First-principles data

BaZnF4 [I4/mcm, tetragonal]
functional: r2SCAN
shortest Zn–F distance: 1.94 Å
shortest Ba–F distance: 2.65 Å

Fr2Al2As2O7 [Imm2, orthorhombic]
functional: r2SCAN
shortest Al–O distance: 1.72 Å
shortest As–O distance: 1.76 Å
shortest Fr–O distance: 3.12 Å

La5ZnAl4 [P4/mmm, tetragonal]
functional: r2SCAN
shortest La–Zn distance: 3.27 Å
shortest La–Al distance: 3.29 Å

Cr2C [R-3m, rhombohedral]
functional: r2SCAN
shortest Cr–C distance: 2.01 Å